Simulation summary

## Pd1 Te1 [R3m], (11-20) facet, 16.6 Å thick film
r2SCAN+rVV10 results
calculated band gap: 0.00 eV
experiment: bulk Pd1 Te1 (NiAs type, P63/mmc): band gap 0 eV (a metal, no gap)

## Se3 Te1 Ti1 Zr1 [P3m1], niobium-for-titanium substitution (Nb<sub>Ti</sub>), on 1 of 4 sublattice sites
rVV10 results
electronic DOS in a window of about ±0.4 eV centered on the Fermi energy: 0.410 states/eV per atom

## theta-TaN [P-6m2], B substituting for N, 1 in 18
r²SCAN results
energy of substitution: 3.29 eV

## A15 Nb<sub>3</sub>In, tantalum-for-indium substitution (Ta<sub>In</sub>), on 1 of 8 sublattice sites
r²SCAN results
energy of substitution: -0.52 eV